crystal & space group & case & method & remark & result \\
\hline
orthorhombic HfO$_2$ & Pca2$_1$ & O–H complex (O$_\text{i}$–H$_\text{i}$), charge 0, spin 1/2, about C1 symmetry, nucleus: O with 2 O at 2.05 to 2.29 Å and 3 Hf at 2.08 to 2.22 Å, part of the defect and with the most spin & r²SCAN on HSE06 geometries & this charge is never the stable one; the electron may be partly the host's own & quadrupole coupling eQVzz/h of ¹⁷O -7.74 MHz; net spin on the atom (in its Voronoi cell) 0.530 electrons \\
2H-WSe$_2$ & - & H–H complex (H$_\text{i}$–H$_\text{i}$), 2H polytype, at the measured lattice, charge 0 & r2SCAN meta-GGA & - & Bader charge of Se (mean over 6 atoms 2.5 Å from the defect's centre) -0.53 e; Bader charge of W (mean over 6 atoms 3.8 Å from the defect's centre) 1.08 e; Bader charge of Se (mean over 2 atoms 4.1 Å from the defect's centre) -0.54 e; Bader charge of W (mean over 6 atoms 5.0 Å from the defect's centre) 1.08 e \\
zinc-blende SiGe & F-43m & vacancy of Ge next to interstitial F, an ordered alloy, charge -2, spin 1/2, about Cs symmetry, nucleus: Si with 1 F at 1.62 Å and 3 Si at 2.33 to 2.34 Å, part of the defect, 4.12 Å from the atom with the most spin & r²SCAN on HSE06 geometries & - & net spin on the atom (in its Voronoi cell) 0.002 electrons \\
TaCp(CO)2 adsorbed on Al-terminated Al3Ta(110) & - & - & r²SCAN+rVV10//rev-vdW-DF2 & the same calculation in rev-vdW-DF2 missed its lab check; some starts fell apart, so it may be short-lived & formation energy (against Ta(s), CH4(g), H2O(g) and H2(g)) 8.39 eV \\
WC & P-6m2 & WC-type structure, in shear on (0001) along [1-100], other stresses relaxed & r2SCAN meta-GGA & - & volume change (at 1.4% shear strain) 0.0 %; volume change (at 3.5% shear strain) 0.1 %; volume change (at 7% shear strain) 0.4 %; volume change (at 10.5% shear strain) 0.8 %; volume change (at 12.2% shear strain) 1.1 %; volume change (at 14% shear strain) 1.4 % \\
hexagonal Ru & P6$_3$/mmc & vacancy (V$_\text{Ru}$) & DFT (PBEsol) & the same calculation in r2SCAN missed its lab check on diffusion in compounds, but not in pure metals & formation energy 3.11 eV \\
h-ZrRuP & P-62m & r2SCAN structure & LAK + Boltzmann transport with a constant mean free path & the same calculation in r2SCAN missed its lab check; so anisotropic that a polycrystal's value can lie far from the mean & apparent carrier density from the size of the mean Hall coefficient at 295 K 1.08 ×10²² cm⁻³; Hall mobility at 295 K per nm of mean free path 3.68 cm²/(V s) \\
water-solvated [Zn(SO$_3$)(H$_2$O)$_5$] complex & - & octahedral, singlet, ligand bound by 1 O; ligand, in any protonation state: sulfite & ωB97M-V/SMD//B3LYP-D4 with no outer waters & - & intrinsic atomic orbital charge on Zn 1.54 e; intrinsic atomic orbital charge on the SO3 ligand -1.59 e; mean intrinsic atomic orbital charge per water ligand 0.01 e; intrinsic atomic orbital charge on the most positive H 0.432 e \\
Ni3Ti-type TiPd$_3$ & - & r2SCAN structure & r²SCAN + Boltzmann transport with a constant mean free path & not checked against measurements & transverse orbital magnetoresistance Δρ/ρ (averaged over three axes, with field times mean free path at 100 T nm) 0.72 %; transverse orbital magnetoresistance Δρ/ρ (averaged over three axes, with field times mean free path at 1000 T nm) 37 %; longitudinal orbital magnetoresistance Δρ/ρ (averaged over three axes, with field times mean free path at 100 T nm) 0.16 %; longitudinal orbital magnetoresistance Δρ/ρ (averaged over three axes, with field times mean free path at 1000 T nm) 5.9 % \\
reaction Ir(C2H4)2(acac)(g) + AlH3(N(CH3)3)(g) → Ir(s) + AlH2(acac)(g) + N(CH3)3(g) + 2 C2H4(g) + 1/2 H2(g) & - & acac: acetylacetonate & r²SCAN+rVV10//rev-vdW-DF2 & this method missed its lab check, putting depositions too far uphill & electronic reaction energy -1.44 eV; reaction free energy with each gas at 1 bar (200 °C) -3.43 eV; reaction free energy with each gas at 1 bar (300 °C) -3.81 eV; reaction free energy with each gas at 1 bar (400 °C) -4.18 eV \\
orthorhombic HfCuSi & Pnma & r2SCAN structure, axes b < a < c & HSE06 hybrid DFT & - & ballistic conductance per area (across the (001) plane) 0.332 ×10¹⁵ S/m²; ballistic conductance per area (across the (100) plane) 0.466 ×10¹⁵ S/m²; ballistic conductance per area (across the (010) plane) 0.370 ×10¹⁵ S/m²; ballistic conductance per area (across the (110) plane) 0.389 ×10¹⁵ S/m²; ballistic conductance per area (across the (101) plane) 0.432 ×10¹⁵ S/m²; ballistic conductance per area (across the (011) plane) 0.364 ×10¹⁵ S/m² \\
isolated system of one neutral arsenic atom and one neutral indium atom & - & lowest electronic state found, relative to the separate atoms & scalar-relativistic r²SCAN & not checked against measurements & interaction energy (0.7 Å apart) 778.3 eV; interaction energy (0.8 Å apart) 478.7 eV; interaction energy (0.9 Å apart) 292.4 eV; interaction energy (1 Å apart) 178.7 eV; interaction energy (1.1 Å apart) 110.9 eV; interaction energy (1.2 Å apart) 69.98 eV \\
InGaZnO$_4$ in the amorphous state & - & Zn atom (bonded to 5 O; 3.80 Å from the defect) at an O vacancy holding one H (charge -1; as H on metal; the missing O was bonded to 1 In and 3 Ga; nearest metals Ga at 2.0 Å, Ga at 2.2 Å, Ga at 2.5 Å, In at 2.5 Å and In at 2.9 Å) & HSE06 on r²SCAN geometries & such values missed their lab check; a learned potential made the glass; metals trap two of the electrons, and in HSE06 such forms are almost never as stable as charge +1 & quadrupole coupling C_Q of ⁶⁷Zn 22.7 MHz \\
TS for the gas-phase reaction of CH$_3$CH$_2$SH with Si(NH$_2$)(OSiH$_3$)$_3$ to give NH$_3$ and Si(OSiH$_3$)$_3$(SCH$_2$CH$_3$) & - & singlet path; second reactant: a molecular model of an amino group on oxide; surface modeled: silicon oxynitride & ωB97X-D3(BJ) & - & Si-S distance (forming bond) 2.94 Å; Si-S Mayer bond order (forming bond) 0.33 \\
orthorhombic TiSi$_2$ & Cmcm & 0.2 at.% excess Si & r²SCAN + dilute-defect thermodynamics & this method missed its lab check on diffusion in compounds; a lower path may exist & effective activation energy at 300 °C of diffusion by the Ti vacancy, formation plus migration (along c) 4.30 eV; effective activation energy at 300 °C of diffusion by the divacancy, formation plus migration (along c) 3.77 eV; effective activation energy at 300 °C of diffusion by the Ti interstitial, formation plus migration (along c) 8.11 eV \\
Mo-for-Zr substitution in a freestanding 1T-phase ZrS$_2$ monolayer & - & - & rev-vdW-DF2 & such values missed their lab check & transition level above valence band (0/-1) 0.72 eV; transition level below conduction band (0/-1) 0.42 eV; transition level relative to the vacuum level (0/-1) -5.88 eV \\
EtOH adsorbed on α-cristobalite SiO2(101) with 4.9 Si-CH3 per nm² & - & coverage 0.61 per nm², intact & RPBE-D3//r²SCAN+rVV10 & not checked against measurements & adsorption energy (negative if bound) -0.41 eV \\
aqueous equilibrium [ZrF6]²⁻ + F⁻ ⇌ [ZrF7]³⁻ & - & - & ωB97M-V/C-PCM//B3LYP-D4 with no outer waters & the same calculation in ωB97M-V/SMD missed its lab check & log10 of the binding constant at 25 °C -3.9 \\
amorphous indium-gallium oxide (1:2 In:Ga) & - & O atom (bonded to 1 In and 2 Ga at 1.85 to 2.09 Å), defect-free, quenched sample 2 & r²SCAN with semicore states & such values missed their lab check; a learned potential made the glass & quadrupole coupling C_Q of ¹⁷O 5.90 MHz \\
4H-SiC & P63mc & Cu on Si's site, 4H polytype, charge +1, spin 1, on the hexagonal site of Si, about C1 symmetry, nucleus: Si with 4 C at 1.86 to 1.89 Å, 1.86 Å from the atom with the most spin & HSE06 hybrid DFT & - & net spin on the atom (in its Voronoi cell) 0.010 electrons; net s spin on the atom (in its PAW sphere) -0.002 electrons; net p spin on the atom (in its PAW sphere) -0.003 electrons; net d spin on the atom (in its PAW sphere) 0.009 electrons \\
diamond cubic Si & - & substitutional Be (Be$_\text{Si}$), in its lowest form at each charge & r2SCAN meta-GGA & the spin is unsure & relaxation volume (charge 0) -6.1 Å³; slope of the formation energy with tensile biaxial strain in the (001) plane (charge 0) 47 meV/%; slope of the formation energy with tensile strain under uniaxial stress along [110] (charge 0, minimum over orientations) -5 meV/%; slope of the formation energy with tensile strain under uniaxial stress along [110] (charge 0, maximum over orientations) 49 meV/% \\
the gas-phase ion-pair formation e⁻ + Ca(allyl) → Ca⁺ + allyl⁻ + e⁻ & - & - & CCSD(T)//ωB97X-D3(BJ) & not checked against measurements & thermochemical threshold energy at 0 K 7.17 eV \\
amorphous In-Ga-Zn-O (In:Ga:Zn = 5:1:3) & - & In atom (neighbours O at 2.08, 2.15, 2.16, 2.18 and 2.19 Å; nearest metal Zn at 3.16 Å; 5.02 Å from the defect) at an O vacancy (charge +1; the missing O was bonded to 2 In, 1 Ga and 1 Zn; nearest metals In at 2.1 Å, Zn at 2.3 Å, In at 2.6 Å, In at 3.2 Å and Ga at 3.2 Å) & LAK on r²SCAN geometries & not checked against measurements; a learned potential made the glass; it may ionize in a larger cell; the isotropic part lacks core polarization; this form is never the stable one in HSE06 & isotropic ¹¹⁵In hyperfine coupling 128 MHz; principal ¹¹⁵In hyperfine value (smallest in size) 127 MHz; principal ¹¹⁵In hyperfine value (middle in size) 128 MHz; principal ¹¹⁵In hyperfine value (largest in size) 129 MHz \\
*HfCl$_4$ → *HfCl$_3$ + *Cl on the Hf/N-terminated HfN(100) facet & - & - & harmonic transition-state theory on RPBE//rev-vdW-DF2 & the program warned about an electronic state & log10 of the forward rate constant in s⁻¹ (200 °C) 0.8; log10 of the forward rate constant in s⁻¹ (300 °C) 3.0; log10 of the forward rate constant in s⁻¹ (400 °C) 4.5; log10 of the backward rate constant in s⁻¹ (300 °C, per site at unit coverages) 6.6; log10 of the reaction probability per collision from the gas (300 °C) 0.0 \\
dissociative electron attachment to gas-phase WClBr$_4$ yielding Br⁻ and WClBr$_3$ & - & - & r²SCAN-D4//ωB97X-D3(BJ) & not checked against measurements & thermochemical threshold energy at 0 K -1.11 eV \\
bixbyite In$_2$O$_3$ & Ia$\bar{3}$ & substitutional S impurity at the O site (S$_\text{O}$), charge 0, atom: O with 4 In at 2.15 to 2.23 Å, 2.9 Å from the defect & r2SCAN meta-GGA & - & Bader charge of O (ground state) -1.28 e; change in the Bader charge of O (from the perfect crystal) 0.01 e \\
cubic ZrN & Fm$\bar{3}$m & randomly placed H atoms on N sites, 2.9 per 100 lattice sites, or 6% of the N sites & DFT (PBEsol) & - & shortest distance from H to the nearest H 3.21 Å; shortest distance from H to the nearest N 3.19 Å; shortest distance from H to the nearest Zr 2.23 Å; shortest distance from N to the nearest N 3.19 Å; shortest distance from N to the nearest Zr 2.21 Å; shortest distance from Zr to the nearest Zr 3.13 Å \\
MoOBr$_3$ on the Si-terminated (110) surface of Mo$_3$Si & - & - & optB88-vdW//rev-vdW-DF2 & the same calculation in rev-vdW-DF2 missed its lab check on binding energies; some starts fell apart, so it may be short-lived & harmonic free energy of adsorption at 10 Pa (200 °C) -1.95 eV; harmonic free energy of adsorption at 10 Pa (300 °C) -1.63 eV; harmonic free energy of adsorption at 10 Pa (400 °C) -1.32 eV \\
Cu$_2$O(100) slab with 5.6 bridge-bonded OH per nm² (native Cu oxide model) & - & reaction C2H5O* + H2 → EtOH + H* at a full inhibitor layer of ethanol (bound by EtOH + OH* → C2H5O* + H2O; 5.6 per nm²), 1.43 nm² cell, gas at 10 Pa & transition-state theory on optB88-vdW//r²SCAN+rVV10 & r2SCAN+rVV10 missed its lab check on layers' densities and losses & Arrhenius activation energy of the reaction from the adsorbed state (250 °C) 1.25 eV; log10 of the rate constant of the reaction from the adsorbed state in s⁻¹ (250 °C) -2.7; log10 of the reverse rate constant in s⁻¹ (250 °C) 9.3; log10 of the reaction probability per collision (250 °C) -14.5 \\
gas-phase dissociation SiF2(OiPr) → SiF(OiPr) + F & - & - & CCSD(T)//ωB97X-D3(BJ) & not checked against measurements & bond dissociation energy at 0 K 4.49 eV \\
Mn at the Cu Σ3 (111)[1$\bar{1}$0] symmetric tilt GB (fcc) & - & one solute atom per 0.66 nm² & DFT (PBEsol) & only its sign in r2SCAN was checked against measurements & Rice-Wang change in the work of separation per solute atom (negative if embrittling) (solute at its most stable site on either fracture surface) 0.03 eV \\
amorphous gallium-zinc oxide (2:1 Ga:Zn) & - & O atom (neighbours Ga at 1.87 Å (which has 5 O), Ga at 1.92 Å (5 O), Zn at 1.93 Å (3 O); 1.81 Å from the defect) at an O vacancy holding one H (charge 0; as H on metal; the missing O was bonded to 2 Ga and 1 Zn; nearest metals Ga at 1.9 Å, Ga at 2.0 Å, Zn at 2.1 Å, Ga at 2.6 Å and Zn at 3.1 Å) & r2SCAN meta-GGA & not checked against measurements; a learned potential made the glass; this form is never the stable one in HSE06 & isotropic ¹⁷O hyperfine coupling -75.0 MHz; principal ¹⁷O hyperfine value (smallest in size) -58.0 MHz; principal ¹⁷O hyperfine value (middle in size) -58.0 MHz; principal ¹⁷O hyperfine value (largest in size) -111 MHz \\